{"compound": "Hf2ZrGeO8", "space_group": "Pmm2", "method": "PBE", "formation energy [eV per atom]": -2.82}
{"compound": "ordered Mo0.75W0.25SSe", "system": "ultrathin sheet", "method": "MS2", "remark": "doubtful: it includes the strain energy of another functional's geometry", "formation energy [eV per atom]": -0.76}
{"compound": "Na2Ti3Cl8", "space_group": "R3m", "method": "r²SCAN", "formation energy [eV per atom]": -1.83}
{"compound": "ordered Cs0.5Li0.5NbO3", "space_group": "R3", "method": "r²SCAN", "remark": "doubtful: it includes the strain energy of another functional's geometry", "formation energy [eV per atom]": -2.78}
{"compound": "ordered Ge0.2Si0.8C", "space_group": "P3m1", "method": "PBE", "formation energy [eV per atom]": -0.13}
{"compound": "wurtzite ZnS", "space_group": "P63mc", "experiment": "ZnS (β, F-43m): formation enthalpy = -1.05 eV/atom", "method": "PBE", "remark": "doubtful: it includes the strain energy of another functional's geometry", "formation energy [eV per atom]": -0.81}
{"compound": "CuCrAsI", "space_group": "R3m", "method": "PET-OMat-S (machine-learned potential)", "formation energy [eV per atom]": 0.09}
{"compound": "YSc3Sb4", "space_group": "R-3m", "method": "PET-OMAD-S (machine-learned potential)", "formation energy [eV per atom]": -1.04}